{"compound": "orthorhombic TiSi2", "space_group": "Cmcm", "system": "Si excess of 0.2 at.%", "method": "r2SCAN + transition-state theory with r2SCAN vibrations", "remark": "this method missed its lab check on diffusion in compounds; leaves out a mechanism that could be faster; a lower path may exist", "activation energy for net-transport (not tracer) diffusion of Ti along the b axis at 300 °C [eV]": 4.67, "lg D of Ti parallel to b at 100 °C, mass-transport diffusivity rather than tracer diffusivity, D in cm² s⁻¹": -62.2, "lg D of Ti parallel to b at 300 °C, mass-transport diffusivity rather than tracer diffusivity, D in cm² s⁻¹": -40.2, "lg D of Ti parallel to b at 400 °C, mass-transport diffusivity rather than tracer diffusivity, D in cm² s⁻¹": -34.1, "pre-exponential factor of the net-transport (non-tracer) diffusion coefficient of Ti along the b axis [cm²/s]": 7, "activation volume ΔV* of the net-transport diffusion coefficient of Ti along b (not the tracer coefficient) [atomic volumes]": 1.41}